DFT results

When Fe₂NiPtB₄ (Pm, no. 6) (1/1 SL) is calculated with PET-OMat-S (machine-learned potential), the shear modulus (Hill average) is 100.1 GPa, the Young's modulus (Hill average) is 264.6 GPa, the highest zone-centre vibration of the computed cell is 687.1 cm⁻¹, the Poisson's ratio (Hill average) is 0.321, the longitudinal speed of sound in a polycrystal is 6.243 km/s and the transverse speed of sound in a polycrystal is 3.203 km/s.

When MoGeSi (Cmcm, no. 63) is calculated with PET-OMat-S (machine-learned potential), the shear modulus (Hill average) is 140.2 GPa, the Young's modulus (Hill average) is 332.5 GPa, the highest zone-centre vibration of the computed cell is 344.4 cm⁻¹, the Poisson's ratio (Hill average) is 0.185, the longitudinal speed of sound in a polycrystal is 6.941 km/s and the transverse speed of sound in a polycrystal is 4.314 km/s.

We ran PET-OMat-S (machine-learned potential) on ordered NiSb₀.₅As₀.₅ (P-6m2, no. 187) and found that its shear modulus (Hill average) is 37.25 GPa, its Young's modulus (Hill average) is 101.0 GPa, its elastic constant C11 is 158.5 GPa, its elastic constant C12 is 89.16 GPa, its elastic constant C13 is 94.99 GPa and its elastic constant C33 is 173.9 GPa.

When MnNi₆Co (Amm2, no. 38) is calculated with SevenNet-l3i5 (machine-learned potential), the shear modulus (Hill average) is 86.50 GPa, the Young's modulus (Hill average) is 223.4 GPa, the highest zone-centre vibration of the computed cell is 297.7 cm⁻¹, the Poisson's ratio (Hill average) is 0.291, the longitudinal speed of sound in a polycrystal is 5.754 km/s and the transverse speed of sound in a polycrystal is 3.123 km/s.

When BaAgAs (P6₃/mmc, no. 194) is calculated with DFT (PBEsol), the shear modulus (Hill average) is 32.72 GPa, the Young's modulus (Hill average) is 81.25 GPa, the elastic constant C11 is 117.0 GPa, the elastic constant C12 is 37.83 GPa, the elastic constant C13 is 28.91 GPa and the elastic constant C33 is 66.71 GPa.

When YSc₂N₃ (P-3m1, no. 164) is calculated with PET-OMAD-S (machine-learned potential), the shear modulus (Hill average) is 146.3 GPa, the Young's modulus (Hill average) is 348.1 GPa, the elastic constant C11 is 379.1 GPa, the elastic constant C12 is 94.48 GPa, the elastic constant C13 is 87.11 GPa and the elastic constant C33 is 388.6 GPa.

When Al₄P₃N (Amm2, no. 38) is calculated with PET-OMAD-S (machine-learned potential), the shear modulus (Hill average) is 48.37 GPa, the Young's modulus (Hill average) is 124.1 GPa and the highest zone-centre vibration of the computed cell is 550.9 cm⁻¹.

We ran r²SCAN+rVV10 on ordered W₀.₅Mo₀.₅Se₂ (P-6m2, no. 187) and found that its shear modulus (Hill average) is 36.40 GPa, its Young's modulus (Hill average) is 88.17 GPa, its elastic constant C11 is 194.2 GPa, its elastic constant C12 is 44.37 GPa, its elastic constant C13 is 11.11 GPa and its elastic constant C33 is 47.72 GPa.

We ran PET-OMat-S (machine-learned potential) on MnFeNi₂ (I4/mmm, no. 139) and found that its shear modulus (Hill average) is 71.06 GPa, its Young's modulus (Hill average) is 170.4 GPa, its highest zone-centre vibration of the computed cell is 276.2 cm⁻¹, its Poisson's ratio (Hill average) is 0.199, its longitudinal speed of sound in a polycrystal is 4.748 km/s and its transverse speed of sound in a polycrystal is 2.910 km/s.

When MoCrAlC (P6₃mc, no. 186) is calculated with PET-OMat-S (machine-learned potential), the shear modulus (Hill average) is 104.8 GPa, the Young's modulus (Hill average) is 262.1 GPa, the elastic constant C11 is 303.3 GPa, the elastic constant C12 is 86.71 GPa, the elastic constant C13 is 124.8 GPa and the elastic constant C33 is 296.8 GPa.

We ran SevenNet-l3i5 (machine-learned potential) on LaScNb₂O₈ (Cm, no. 8) and found that its shear modulus (Hill average) is 43.81 GPa, its Young's modulus (Hill average) is 111.0 GPa, its highest zone-centre vibration of the computed cell is 883.5 cm⁻¹, its Poisson's ratio (Hill average) is 0.267, its longitudinal speed of sound in a polycrystal is 5.316 km/s and its transverse speed of sound in a polycrystal is 2.997 km/s.

When In4P2SbAs (P-4m2) (1 + 1 superlattice) is calculated with DFT (PBE) (remark: doubtful), the shear modulus (Hill average) is 22.11 GPa, the Young's modulus (Hill average) is 57.72 GPa, the elastic constant C11 is 76.55 GPa, the elastic constant C12 is 33.69 GPa, the elastic constant C13 is 37.79 GPa and the elastic constant C33 is 72.50 GPa.

When HfVO₄ (P-42₁m, no. 113) (2/2 SL) is calculated with PET-OMat-S (machine-learned potential), the shear modulus (Hill average) is 102.0 GPa, the Young's modulus (Hill average) is 264.0 GPa, the Poisson's ratio (Hill average) is 0.294, the longitudinal speed of sound in a polycrystal is 7.037 km/s, the transverse speed of sound in a polycrystal is 3.798 km/s and the elastic Debye temperature is 559.4 K.

When TiNbCu₂Al₄ (P-4m2, no. 115) is calculated with PET-OMAD-S (machine-learned potential), the shear modulus (Hill average) is 54.26 GPa, the Young's modulus (Hill average) is 142.7 GPa, the elastic constant C11 is 178.2 GPa, the elastic constant C12 is 123.3 GPa, the elastic constant C13 is 81.63 GPa and the elastic constant C33 is 226.0 GPa.

When In₂Al₄As₄BiP (P3m1, no. 156) (1/1 SL) is calculated with PET-OMat-S (machine-learned potential), the shear modulus (Hill average) is 26.91 GPa, the Young's modulus (Hill average) is 69.55 GPa, the elastic constant C11 is 93.73 GPa, the elastic constant C12 is 36.08 GPa, the elastic constant C13 is 34.19 GPa and the elastic constant C33 is 106.8 GPa.

When Zr₂TaTiSi₄ (Pm, no. 6) (1/1 SL) is calculated with PET-MAD-S 1.6 (machine-learned potential), the shear modulus (Hill average) is 95.27 GPa, the Young's modulus (Hill average) is 234.7 GPa and the highest zone-centre vibration of the computed cell is 432.2 cm⁻¹.